{"compound": "MgCu6Na10O12", "space_group": "Cm, No. 8", "method": "r²SCAN+U", "calculated band gap [eV]": 1.12}
{"compound": "phosphorus(V) nitride", "space_group": "Pnnm, No. 58", "method": "HSE06", "calculated direct band gap [eV]": 3.64}
{"compound": "titanium(IV) oxide", "space_group": "Pn-3m, No. 224", "system": "(110) slab", "method": "r2SCAN", "remark": "perhaps lowered by a distortion", "surface energy [J/m²]": 0.50, "experiment": "TiO2 (rutile, P42/mnm): mean surface energy 2.2 J/m² (anhydrous surface)"}
{"compound": "AlMn4Mg7H24", "space_group": "P-42m, No. 111", "system": "double counting: fixed, bands: r2scan, kelvin: 600", "method": "r²SCAN+DMFT at 600 K with a fixed double counting", "magnetic-ion PDOS normalized to the total DOS at the poorer DMFT gap edge (0 when the gap is absent or determined by a wide band) [%]": 0.00}
{"compound": "InMoB2O6", "space_group": "C2/c, No. 15", "method": "r2SCAN", "rigidity modulus [GPa]": 79, "elastic modulus (E) [GPa]": 207}
{"compound": "MoNb2ZrAs4", "space_group": "Pm, No. 6", "system": "(10-1) slab", "method": "r2SCAN", "surface energy [J/m²]": 1.33}
{"compound": "Al9Ga6RhSc16", "space_group": "Fm-3m, No. 225", "method": "r2SCAN", "formation enthalpy [eV per atom]": -0.55}
{"compound": "PdHf2O5", "space_group": "P-1", "method": "r2SCAN", "formation enthalpy [eV per atom]": -2.92}
{"compound": "V2NiCl6", "space_group": "C2/m, No. 12", "system": "(001) slab", "method": "r²SCAN+U", "E_vac − E_VBM [eV]": 6.07}
{"compound": "GaSi3", "space_group": "P-3m1, No. 164", "method": "r2SCAN", "ρ_calc [g/cc]": 3.14, "energy relative to the most stable decomposition products [meV per atom]": 71, "cohesive energy [eV per atom]": 4.14, "N(EF) [per eV per atom]": 0.15}
{"compound": "MnRh3Sb4", "space_group": "P21/c", "method": "r²SCAN+rVV10", "formation enthalpy [eV per atom]": -0.44}
{"compound": "CrTiGe", "space_group": "Pnma, No. 62", "method": "r2SCAN", "rigidity modulus [GPa]": 80, "elastic modulus (E) [GPa]": 195}
{"compound": "Ni2MoO5", "space_group": "P-1", "method": "r²SCAN+U", "formation enthalpy [eV per atom]": -1.52}
{"compound": "Fe2AgGe", "space_group": "P-3", "method": "r2SCAN", "ρ_calc [g/cc]": 8.49, "energy relative to the most stable decomposition products [meV per atom]": 55, "cohesive energy [eV per atom]": 4.01, "N(EF) [per eV per atom]": 0.49}
{"compound": "Al2MnNiO6", "space_group": "R3, No. 146", "method": "HSE06", "Young's modulus calculated with HSE06 [GPa]": 348, "rigidity modulus [GPa]": 138.3, "HSE06 bulk modulus [GPa]": 241}
{"compound": "Li13Mn4(PO4)3P4", "space_group": "I-42m", "method": "HSE06", "net magnetic moment μ [μB/atom]": 0.00}
{"compound": "Mn2GeO4", "space_group": "Pnma", "method": "HSE06", "calculated direct band gap [eV]": 2.86, "calculated SOC-corrected band gap [eV]": 2.84}
{"compound": "Zn5Fe3Ti4", "space_group": "P-6m2, No. 187", "system": "double counting: fixed, bands: r2scan, kelvin: 600", "method": "r²SCAN+DMFT at 600 K with a fixed double counting, paramagnetic", "DMFT gap in the paramagnetic phase [eV]": 0.0, "largest long-lived local moment along one axis in paramagnetic DMFT [μB]": 0.76, "largest DMFT instantaneous local moment m_inst along the spin quantisation axis [μB]": 1.88}
{"compound": "Fe2CuCa2SrO7", "space_group": "P4/mmm, No. 123", "method": "r²SCAN+U", "formation enthalpy [eV per atom]": -2.31}
{"compound": "Co2NdLa", "space_group": "R3m, No. 160", "method": "r2SCAN", "remark": "4f moments left out", "largest atomic magnetic moment [μB]": 1.64, "Js [T]": 0.00, "unsigned degree of spin polarisation at EF [%]": 0.00, "min(E_non-FM) − EFM [meV per magnetic atom]": -4}
{"compound": "Mg3CoNiAl", "space_group": "F-43m", "method": "r2SCAN", "largest atomic magnetic moment [μB]": 1.52, "Js [T]": 0.00, "unsigned degree of spin polarisation at EF [%]": 0.00, "min(E_non-FM) − EFM [meV per magnetic atom]": -11}
{"compound": "MoYN2", "space_group": "Pnma, No. 62", "method": "r²SCAN+DMFT at 600 K, paramagnetic", "m*/m_DFT from DMFT": 1.07, "Sommerfeld parameter γ per f.u. in dynamical mean-field theory (DMFT) [mJ/(mol K²)]": 0.6, "instantaneous local moment from dynamical mean-field theory [μB]": 1.68, "local magnetic moment at long times in dynamical mean-field theory [μB]": 0.05, "DMFT gap in the paramagnetic phase [eV]": 0.0}
{"compound": "La3Au5Si2", "space_group": "Pm", "method": "r2SCAN", "calculated band gap [eV]": 0.00}
{"compound": "VCuO4", "space_group": "P21/m, No. 11", "method": "r²SCAN+U", "net magnetic moment μ [μB/atom]": 0.00}
{"compound": "ordered Sn0.5Ge0.5O2", "space_group": "P21/c, No. 14", "method": "r²SCAN+rVV10", "calculated direct band gap [eV]": 1.97}
{"compound": "ordered HfNbMn3Ga0.5Al0.5", "space_group": "R3m, No. 160", "method": "r2SCAN", "bulk elastic modulus [GPa]": 104}
{"compound": "CrGeMoO6", "space_group": "P-421m, No. 113", "method": "r²SCAN+U", "volume [Å³/atom]": 10.2}
{"compound": "WTiInN2", "space_group": "P3m1, No. 156", "system": "spin polarization neglected", "method": "r2SCAN", "ρ_calc [g/cc]": 9.79, "cohesive energy [eV per atom]": 5.76, "N(EF) [per eV per atom]": 0.323}
{"compound": "Al3MnLi3O7", "space_group": "P21, No. 4", "method": "r²SCAN+U", "net magnetic moment μ [μB/atom]": 0.00}
{"compound": "Er2LuC2", "space_group": "P63/mmc", "method": "r2SCAN", "remark": "4f levels left out", "calculated band gap [eV]": 0.00}
{"compound": "Fe9Hf2Th", "space_group": "R3m, No. 160", "method": "r2SCAN", "volume [Å³/atom]": 14.8}
{"compound": "PbGeF6", "space_group": "R-3, No. 148", "method": "the RPA on a reaction (on r²SCAN's orbitals, with some energies from r²SCAN)", "remark": "from its rivals", "average discharge voltage to a 1.5 V cutoff vs. Li metal (RPA) [V]": 2.88}